Crystal & Space group & Theory & Remark & Result \\
\hline
TlTbS2 & R-3m & r2SCAN+rVV10 & - & stiffness coefficient c$_{11}$ 97.1 GPa; stiffness coefficient c$_{12}$ 27.4 GPa; stiffness coefficient c$_{13}$ 34.0 GPa; stiffness coefficient c$_{33}$ 90.6 GPa; stiffness coefficient c$_{44}$ 30.8 GPa; stiffness coefficient c$_{14}$ 12.0 GPa \\
HfCr$_6$Ge$_6$ & Amm2 & DFT-r2SCAN & - & stiffness coefficient c$_{44}$ 88.6 GPa; stiffness coefficient c$_{55}$ 86.3 GPa; stiffness coefficient c$_{66}$ 87.6 GPa \\
HgNiF$_6$ & R$\bar{3}$ & r2SCAN+U & - & stiffness coefficient c$_{15}$ 14.6 GPa \\
caesium tetrachlorocuprate & Pnma & r2SCAN+rVV10 & - & stiffness coefficient c$_{44}$ 2.8 GPa; stiffness coefficient c$_{55}$ 7.3 GPa; stiffness coefficient c$_{66}$ 4.8 GPa \\
Zr$_2$VMo$_3$ & R$\bar{3}$m & DFT-r2SCAN & - & stiffness coefficient c$_{11}$ 278 GPa; stiffness coefficient c$_{12}$ 157 GPa; stiffness coefficient c$_{13}$ 136 GPa; stiffness coefficient c$_{33}$ 262 GPa; stiffness coefficient c$_{44}$ 50.6 GPa; stiffness coefficient c$_{14}$ 1.9 GPa \\
CuIrTe4 & C2/m & r2SCAN+rVV10 & - & stiffness coefficient c$_{46}$ -7.8 GPa \\
NH$_4$BPO$_4$F & P2$_1$3 & DFT-r2SCAN & elastically unstable & stiffness coefficient c$_{11}$ 31.7 GPa; stiffness coefficient c$_{12}$ 62.4 GPa; stiffness coefficient c$_{44}$ 19.8 GPa \\
LaIr$_4$Zn$_8$ & I4/mmm & DFT-r2SCAN & - & stiffness coefficient c$_{11}$ 259 GPa; stiffness coefficient c$_{12}$ 54.9 GPa; stiffness coefficient c$_{13}$ 97.4 GPa; stiffness coefficient c$_{33}$ 276 GPa; stiffness coefficient c$_{44}$ 66.4 GPa; stiffness coefficient c$_{66}$ 19.7 GPa \\
Ba$_3$Al$_2$Se$_6$ & C2/c & r2SCAN+rVV10 & - & stiffness coefficient c$_{46}$ -1.6 GPa \\
C$_8$H$_{17}$NO$_2$ & P2$_1$ & r2SCAN+rVV10 & - & stiffness coefficient c$_{44}$ 7.0 GPa; stiffness coefficient c$_{55}$ 7.9 GPa; stiffness coefficient c$_{66}$ 5.5 GPa; stiffness coefficient c$_{15}$ -2.1 GPa; stiffness coefficient c$_{25}$ -0.6 GPa; stiffness coefficient c$_{35}$ 3.4 GPa \\
Fe$_3$Al$_2$B$_2$ & P2/m & DFT-r2SCAN & - & stiffness coefficient c$_{44}$ 136 GPa; stiffness coefficient c$_{55}$ 136 GPa; stiffness coefficient c$_{66}$ 141 GPa; stiffness coefficient c$_{15}$ 16.8 GPa; stiffness coefficient c$_{25}$ -4.4 GPa; stiffness coefficient c$_{35}$ 5.2 GPa \\
Sr$_2$InAlO$_5$ & Cmc2$_1$ & DFT-r2SCAN & - & stiffness coefficient c$_{44}$ 60.2 GPa; stiffness coefficient c$_{55}$ 60.0 GPa; stiffness coefficient c$_{66}$ 72.1 GPa \\
ZnIn2SnP4 & I-42m & DFT-r2SCAN & - & stiffness coefficient c$_{11}$ 103 GPa; stiffness coefficient c$_{12}$ 53.4 GPa; stiffness coefficient c$_{13}$ 54.0 GPa; stiffness coefficient c$_{33}$ 106 GPa; stiffness coefficient c$_{44}$ 50.7 GPa; stiffness coefficient c$_{66}$ 50.2 GPa \\
MnTaS$_4$ & P2/m & r2SCAN+rVV10 & - & stiffness coefficient c$_{44}$ 11.9 GPa; stiffness coefficient c$_{55}$ 10.0 GPa; stiffness coefficient c$_{66}$ 38.6 GPa; stiffness coefficient c$_{15}$ -1.6 GPa; stiffness coefficient c$_{25}$ 2.9 GPa; stiffness coefficient c$_{35}$ 0.3 GPa \\
CaTi$_3$O$_7$ & Pnma & DFT-r2SCAN & - & stiffness coefficient c$_{44}$ 46.7 GPa; stiffness coefficient c$_{55}$ 28.0 GPa; stiffness coefficient c$_{66}$ 34.9 GPa \\
AgGe2AsS6 & C2/c & DFT-r2SCAN & - & stiffness coefficient c$_{46}$ -1.0 GPa \\